compound	symmetry	functional	surface energy [J m-2]
Pb1 Sm2 Te1(1 0 0) surface	I4_1/amd	r²SCAN+rVV10	0.7